Calculated properties

HfCoNi (Imma, No. 74), (1+1) SL by DFT-PBE -> mean distance from Co to its 6 nearest neighbours 2.442 Å